| Formula | Space group | System | Functional | Remark | Result |
|---|---|---|---|---|---|
| Al3PtCu4 | P2/m | - | MACE-MPA-0 (machine-learned potential) | doubtful: it relaxed to a cell whose proportions differ from the given one's by over 8% | E_f -0.32 eV per atom |
| AuGe4GaSb4 | P2 | at 3 GPa | DFT-PBEsol | - | mean density of states in a window of roughly ±0.2 eV centred on E_F 0.425 states/eV per atom |
| Al4Ga2HgLa | P4/mmm, tetragonal | - | TM | - | E_f -0.22 eV per atom |
| ordered Hf0.5Zr0.25Ti0.25N | C2/m, monoclinic | +1% uniaxial strain along [100] | DFT-PBEsol | - | mean atomic volume 11.1 Å^3/atom |